## orthorhombic YInHf2O7 (yttrium indium hafnium oxide) (space group Imma), in the unit cell of YInIr2O7
DFT-HSE06 results
calculated electronic band gap: 3.0 eV

## orthorhombic TiGeO4 (space group Cmmm)
DFT-r2SCAN results
calculated electronic band gap: 1.7 eV